Calculations on the Ta_Nb defect in cubic niobium (Nb) (Im-3m) (108-site supercell) with DFT (r2SCAN) yield a Ta magnetic moment of 0.00 μB.